Sb2Te3 [Pnma]
functional: G0W0 for the filled bands (from r2SCAN, with r2SCAN's spin-orbit coupling)
computed band gap by G0W0: 0.50 eV
width of the top group of valence bands by G0W0: 5.22 eV
computed excess of G0W0's gap over the width of the top valence bands: -4.71 eV
expt.: Sb2Te3 (tetradymite, R-3m): band gap 0.3 eV (298 K)